First-principles data

AlGaSb2O8 (space group P2) / PBEsol / isotropic shear modulus μ (Hill approximation) 105.7 GPa / E_VRH 270.0 GPa / max. Γ phonon freq. (computed cell) 760.9 cm-1 / ΔE_mix vs. P2/c AlSbO4 and P2/c GaSbO4 3.110 meV atom⁻¹ / ν_VRH 0.277 / isotropic aggregate V_P 7.402 km s⁻¹
Hf2AuNi (space group Amm2) / r2SCAN / ΔH_f -0.46 eV per atom
LaAlPAs (space group P-4m2), on the lattice of InAlPAs / PBEsol / average DOS within approximately ±0.2 eV of the Fermi level 0.160 states/eV per atom
SnPtO4 (space group P2/m) / HSE06 / calculated band gap 1.53 eV
Cs2TeBr3Cl3 (space group Cm) / HSE12 (remark: without LO-TO splitting) / top zone-centre optical mode 266 cm-1
In4Al3P6Sb (space group Cm) / LDA (remark: doubtful: it includes the strain energy of another functional's geometry) / ΔH_f -0.31 eV per atom
Sr3Lu2O5Te (space group P4/mmm) / LDA / ΔH_f -3.14 eV per atom
Sc5AgS8 (space group F-43m) / LDA / electron effective mass m* 0.57 m_0
YAlB (space group Cmcm) / r²SCAN+D3(BJ) / ΔH_f -0.31 eV per atom
YTa3Al8 (space group R3m), keeping the YZr3Al8 lattice / PBEsol / electrical resistivity at 300 K 111.7 μΩ·cm
Zn2HfO4 (space group Imma) / r²SCAN+rVV10 / m_h* (harmonic average over directions) 1.448 m_0
Al3NP2 (space group P3m1), P = 5 GPa / r2SCAN / frequency of the lowest Γ-point optical mode (negative values denote imaginary frequencies) 92.33 cm-1